Simulation summary

[rev-vdW-DF2//r2SCAN+rVV10] adsorbed N₂ on hydroxylated anatase-TiO₂(001), 4.7 terminal OH/nm², coverage 0.78 per nm², intact (remark: not checked against measurements; the real surface's reconstruction is left out): energy of adsorption, negative when adsorption is favorable = -0.16 eV
[RPBE-D3//r2SCAN+rVV10] AlMe2(OiPr) adsorbed on Si(110), with one H on each top Si atom, coverage 0.80 per nm², intact (remark: not checked against measurements; counts from the monomer, though the vapour can be largely dimers): energy of adsorption, negative when adsorption is favorable = -0.50 eV
[rev-vdW-DF2] H(ads) on bare Cu(100), atomic adsorption, coverage 0.99 per nm² (remark: the same calculation in r2SCAN+rVV10 missed its lab check): energy of adsorption, negative when adsorption is favorable = -2.56 eV, adsorption energy per half H₂ molecule consumed, free H₂ as reference = -0.13 eV
[vdW-DF2] CF₃COOH adsorbed on Ru(0001)-(2×2)-O with 0.25 ML O in hcp hollows, coverage 0.99 per nm², intact (remark: not checked against measurements): energy of adsorption, negative when adsorption is favorable = -0.91 eV
[rev-vdW-DF2//r2SCAN+rVV10] NiCp2 adsorbed on hydroxylated monoclinic HfO2(-111), with 2.3 terminal OH and 2.3 bridging OH per nm², coverage 0.76 per nm², intact (remark: not checked against measurements): energy of adsorption, negative when adsorption is favorable = -0.71 eV
[r2SCAN+rVV10//rev-vdW-DF2] cyclo[CH2CH2CH2CH2CH2CH2] adsorbed on Si-terminated Mo3Si(110) (remark: the same calculation in rev-vdW-DF2 missed its lab check): Ead (negative = bound) = -0.56 eV, formation energy relative to CH₄(g) and H₂(g) = 3.78 eV
[RPA@PBEsol//r2SCAN+rVV10] AlCl3 adsorbed on dried amorphous SiO2, with strained, exposed Si and 1.4 free OH per nm², coverage 0.69 per nm², intact (remark: not checked against measurements; one small patch, and a learned potential made the glass; counts from the monomer, though the vapour can be largely dimers; the surface is metastable, as it has a lower form; at best metastable, as a reacted form is lower in r2SCAN+rVV10): energy of adsorption, negative when adsorption is favorable = -1.39 eV
[ωB97M-V//r2SCAN+rVV10] adsorbed NH on the Si₀.₅Ge₀.₅(100)-2×1 surface with singly H-terminated dimers (one H per dimer atom), coverage 0.82 per nm², intact (remark: not checked against measurements; one random arrangement of the alloy; at best metastable, as a reacted form is lower in r2SCAN+rVV10; a bond of the surface opens): energy of adsorption, negative when adsorption is favorable = -2.79 eV
[CCSD(T)-corrected RPA+rSE//r2SCAN+rVV10] AlCl₃/H:4H-SiC(0001), with each top-layer Si bonded to a single H, coverage 1.02 per nm², intact (remark: not checked against measurements; counts from the monomer, though the vapour can be largely dimers): energy of adsorption, negative when adsorption is favorable = -0.39 eV
[rev-vdW-DF2] H₂ adsorbed on O-precovered Rh(111) with 11.9 O atoms per nm², 1.01 nm² cell (remark: this method missed its lab check on clean surfaces): Ead (negative = bound) = -0.10 eV
[ωB97M-V//r2SCAN+rVV10] Hf(NMe2)4 adsorbed on bare hexagonal La2O3(0001), coverage 0.83 per nm², intact (remark: not checked against measurements): energy of adsorption, negative when adsorption is favorable = -2.80 eV
[rev-vdW-DF2//r2SCAN+rVV10] SiBr₄/α-Al₂O₃(0001) adsorption system, fluorinated surface with 15.3 bridging fluorine atoms/nm², coverage 0.73 per nm², intact (remark: not checked against measurements): energy of adsorption, negative when adsorption is favorable = -0.32 eV
[optB88-vdW//rev-vdW-DF2] CH3CH(CH3)NCHCH3 adsorbed on Ni/Si-terminated NiSi(111) (remark: the same calculation in rev-vdW-DF2 missed its lab check): Ead (negative = bound) = -2.22 eV, formation energy (gas-phase references: CH₄, NH₃, H₂) = 2.25 eV
[r2SCAN+rVV10//rev-vdW-DF2] Mo(CH2CHCH2)Cp(CO)2 adsorbed on Mo(110) precovered with 4.6 H per nm², 1.75 nm² cell (remark: the same calculation in rev-vdW-DF2 missed its lab check on clean surfaces; a bond is so stretched that an adsorbate may be little more than its pieces; an adsorbed state may be short-lived): Ead (negative = bound) = -5.74 eV
[HSE06-D3//r2SCAN+rVV10] Si(OEt)4 adsorbed on a free monolayer of h-BN, coverage 0.74 per nm², intact (remark: not checked against measurements): energy of adsorption, negative when adsorption is favorable = -0.74 eV
[RPA@PBEsol//r2SCAN+rVV10] SiH₄ precursor or reactant on an unpassivated β-Si₃N₄(0001) surface, coverage 0.67 per nm², intact (remark: not checked against measurements; the surface is metastable, as it has a lower form; at best metastable, as a reacted form is lower in r2SCAN+rVV10): energy of adsorption, negative when adsorption is favorable = -0.76 eV
[rev-vdW-DF2//r2SCAN+rVV10] MoOCl₄(ads) on bare monoclinic-phase WO₃(001), coverage 0.92 per nm², intact (remark: not checked against measurements): energy of adsorption, negative when adsorption is favorable = -0.96 eV
[optB88-vdW//rev-vdW-DF2] SiBrCl₃ on tetragonal WSi₂(112) with Si termination (remark: the same calculation in rev-vdW-DF2 missed its lab check): Ead (negative = bound) = -0.56 eV, ΔEf [HCl(g)/SiH₄(g)/HBr(g)/H₂(g) reference] = -3.77 eV
[r2SCAN+rVV10] adsorbed C₂H₄ on a hydroxylated wurtzite ZnO(101̄0) slab with 3.0 terminal OH, 3.0 bridging OH and 3.0 H₂O per square nanometre, coverage 0.75 per nm², intact (remark: not checked against measurements): energy of adsorption, negative when adsorption is favorable = -0.34 eV
[rev-vdW-DF2//r2SCAN+rVV10] H₂O on the bare surface of amorphous InGaZnO₄, coverage 0.86 per nm², intact (remark: not checked against measurements; one small patch, and a learned potential made the glass; at best metastable, as a reacted form is lower in r2SCAN+rVV10): energy of adsorption, negative when adsorption is favorable = -1.26 eV
[r2SCAN+rVV10] SiH(NMe2)3 adsorbed on bare monoclinic ZrO2(-111), coverage 0.75 per nm², intact (remark: not checked against measurements): energy of adsorption, negative when adsorption is favorable = -1.88 eV
[RPBE//rev-vdW-DF2] C₂H₄ adsorbate on the aluminum-terminated (100) face of RuAl already covered by 9.3 additional aluminum atoms per square nanometer, 1.07 nm² cell (remark: the same calculation in rev-vdW-DF2 missed its lab check on clean surfaces): Ead (negative = bound) = -0.35 eV, ΔE_ads relative to the clean surface (positive = weaker adsorption) = 0.15 eV
[RPA@PBEsol//r2SCAN+rVV10] AlMe3 adsorbed on bare bixbyite In2O3(111), coverage 0.56 per nm², intact (remark: not checked against measurements; counts from the monomer, though the vapour can be largely dimers; at best metastable, as a reacted form is lower in r2SCAN+rVV10): energy of adsorption, negative when adsorption is favorable = -2.13 eV
[r2SCAN+rVV10//rev-vdW-DF2] SiCl3CH2CHCH2 adsorbed on Si-terminated NiSi2(111) (remark: the same calculation in rev-vdW-DF2 missed its lab check): Ead (negative = bound) = -1.31 eV, ΔEf [CH₄(g)/SiH₄(g)/HCl(g)/H₂(g) reference] = -0.65 eV
[r2SCAN+rVV10//rev-vdW-DF2] SiH3Cl adsorbed on Si-terminated ZrSi2(021) (axes c < a < b) (remark: the same calculation in rev-vdW-DF2 missed its lab check): Ead (negative = bound) = -0.50 eV, formation energy (gas-phase references: SiH₄, HCl, H₂) = -1.29 eV
[HSE06-D3//r2SCAN+rVV10] Mo(C₆H₆)₂ molecule adsorbed on an amorphous Si₂N₂O surface bearing 1.7 NH₂, 3.4 OH and 3.4 NH per square nanometer, coverage 0.85 per nm², intact (remark: not checked against measurements; one small patch, and a learned potential made the glass; the surface is metastable, as it has a lower form): energy of adsorption, negative when adsorption is favorable = -0.91 eV
[rev-vdW-DF2] Al(C₂H₅)₂Cl* on Al-terminated θ-CuAl₂(001) (remark: this method missed its lab check): Ead (negative = bound) = -1.50 eV, formation energy w.r.t. Al(s) + CH₄(g) + HCl(g) + H₂(g) = 0.23 eV
[RPBE//rev-vdW-DF2] POF₃ adsorbed on Ir(111) with a precoverage of 2.9 PF₃ nm⁻², 1.03 nm² cell (remark: the same calculation in rev-vdW-DF2 missed its lab check on clean surfaces): Ead (negative = bound) = 0.61 eV, ΔE_ads relative to the clean surface (positive = weaker adsorption) = 0.04 eV
[rev-vdW-DF2] I/MoSi₂(112) (tetragonal, Si termination, O precoverage 14.5 nm⁻²), 1.24 nm² cell (remark: this method missed its lab check on clean surfaces; the surface itself rearranges; the layer has a lower arrangement that the search missed; may include a further rebuilding of the surface): Ead (negative = bound) = -2.77 eV, ΔE_ads relative to the clean surface (positive = weaker adsorption) = -0.05 eV
[vdW-DF2] AlMe3 adsorbed on the bare rhenium (0001) surface, coverage 0.95 per nm², intact (remark: the same calculation in r2SCAN+rVV10 missed its lab check; counts from the monomer, though the vapour can be largely dimers): energy of adsorption, negative when adsorption is favorable = -0.74 eV
[r2SCAN+rVV10] AsH₃ precursor or reactant on an unpassivated β-Ga₂O₃(010) surface, coverage 0.73 per nm², intact (remark: not checked against measurements; the surface is metastable, as it has a lower form; at best metastable, as a reacted form is lower in r2SCAN+rVV10): energy of adsorption, negative when adsorption is favorable = -1.05 eV